r2SCAN meta-GGA predicts that Cu on a Ni site at the Σ5 (310)[001] symmetric tilt grain boundary of CaF2-type NiSi2 (Ni substitutional site, 3.0 Å off the boundary plane, 1 solute/0.92 nm²) (remark: not checked against measurements) has an E_seg relative to a substitutional site in bulk NiSi2 (negative if bound) of -0.14 eV.